First-principles data

zircon-type scandium arsenate [I4₁/amd, #141] was studied in LAK, where its calculated bandgap energy equals 4.90 eV.

Within DD-RSH-CAM, ZnGaAsS [R3m, #160] (+1.5% biaxial strain in the (0001) plane) is found to have a calculated bandgap energy of 1.99 eV.

Within vdW-DF3-opt1, ordered In₀.₅Ga₀.₅S₀.₅Te₀.₅ [P3m1, #156] is found to have a calculated bandgap energy of 0.35 eV.

Within hybrid DFT (HSE06), ZrTaSn₂S₄Se₄ [C2/m, #12] is found to have a calculated bandgap energy of 0.00 eV.